DFT results

| Crystal | Case | Method | Remark | ²⁷Al CQ [MHz] | Spin density integrated over the atom's Voronoi cell [electrons] |
|---|---|---|---|---|---|
| α-alumina | interstitial Co, charge 0, spin 1/2, about C1 symmetry, nucleus: Al with 6 O at 1.89 to 1.95 Å, 2.31 Å from the atom with the most spin | PBEsol on HSE06 geometries | this charge is never the stable one | -4.36 | -0.003 |
| wurtzite aluminum nitride | S dopant on a N site adjacent to an Al vacancy, charge 0, spin 1, about Cs symmetry, nucleus: Al with 4 N at 1.88 to 1.89 Å, 1.88 Å from the atom with the most spin, mean of 2 alike | DD-PBE0 on HSE06 geometries | - | 3.02 | -0.001 |